First-principles data

crystal  case  method  remark  result
amorphous SiO$_2$ with a surface fluorine density of 4.1 nm⁻²  N atom (in C8H24MoN4; bonded to 2 C and Mo; one of 3 alike) of reacted Mo(NMe2)4 (inserted into a surface Si-O bond), θ = 0.69 nm⁻²  HSE06 ΔSCF on r2SCAN+rVV10 geometries  its lab check passed, but had no case like this; one small patch, and a learned potential made the glass; the surface is metastable, as it has a lower form; other products may be lower  E$_B$(N 1s) (adsorbate-free surface E$_{vac}$ = 0, calibrated to one experimental line) 403.18 eV
fluorinated monoclinic HfO2(-111), with 18.3 F per nm²  etch step *HfF4 + *O + HF(g) + HF(g) → *HfF4-F + *O-H + HF(g) (HF splitting its H-F bond over HfF4 and O, with a second HF as the proton's relay), at a site where one Hf atom starts bonded to O at 1.96, O at 1.98, O at 2.22, F at 2.01, F at 2.05, F at 2.14, F at 2.34 Å, 1.31 nm² cell  rev-vdW-DF2//r2SCAN+rVV10  not checked against measurements; the product is barely a minimum; the surface is metastable, as it has a lower form  energy barrier of the back reaction from the adsorbed products 0.00 eV